Calculations on the (210) surface of A15 Mo3Pt [Pm-3n] with r²SCAN yield a work function Φ of 4.5 eV. Calculations on tribarium silicate [#140] with r²SCAN yield an E_f of -3.2 eV/atom. Calculations on the (101) facet of Lu2SnS4 [#62] with r²SCAN yield an adsorption energy of the undissociated H2 molecule with the r²SCAN meta-GGA of -0.26 eV. Calculations on Sr7CuSn8O24 [#99] with r2SCANh yield an atomic volume of 13 A^3/atom. With HSE06, we obtain for barium bismuthate [#2] a computed bandgap of 1.1 eV. With HSE06+D3, we obtain for Cs4MgGa2As4 [#23] a computed Eg^dir of 1.44 eV, a computed band gap including spin-orbit coupling of 1.25 eV, a ρ_calc of 5.04 g cm⁻³ and a signed distance to the hull of all other phases (positive above) of 44 meV atom⁻¹. Calculations on Ti2Ni7 [#12] with r²SCAN yield a shear modulus of 85 GPa and an E of 224 GPa. With r²SCAN, we obtain for the (101) surface of L10 FeNi [P4/mmm] a work function Φ of 4.9 eV. Calculations on zinc orthoperiodate [#148] with r²SCAN yield a magnetic moment per atom of 0.0 μB/atom. Calculations on Hf3InB5 [#187] with r²SCAN yield an atomic volume of 12 A^3/atom. Calculations on Nb7S2 [I4/mmm] with r2SCAN+D4 yield an incompressibility of 109 GPa. With r²SCAN, we obtain for the (100) facet of β-lanthanum a work function Φ of 2.7 eV. Experimentally, La (P63/mmc) has a work function of 3.3 eV (thermal work function).